Calculated properties

compound; symmetry; system; functional; remark; me* [mₑ]
Sc2InGa2N5; R-3m; on the lattice of Sc2InAl2N5; PBE; -; 0.46
HfZrTiS6; -; sheet; PBEsol; -; 0.53
orthorhombic TiSiO₄; Cmmm, no. 65; -; AM05; -; 0.81
BiSbI6; -; sheet, -2% uniaxial strain along a shortest lattice vector; LDA; -; 0.31
triclinic Hf₂ZrSi₃O₁₂; P1, no. 1; -; PBEsol; doubtful; 2.30
tetragonal Hf₃ZrO₈; I4̄2m, no. 121; +2% uniaxial strain along [001], other dimensions held; PBEsol; -; 0.86
B2NP; Pmm2; at 1 GPa; rev-vdW-DF2; -; 0.80
Zr3Ge3N8; C2; -; LDA; -; 0.65
monoclinic Mg₂GaAl₃O₈; Cm, no. 8; +1.2% uniaxial strain along [010]; PBEsol; -; 0.33
alpha-Sr₃P₂O₈; -; -; LAK; -; 0.46
alpha-AlH₃; -; -; PBEsol; -; 0.32
Pb5Cl2Br8; P4/n; -; PBE; -; 0.96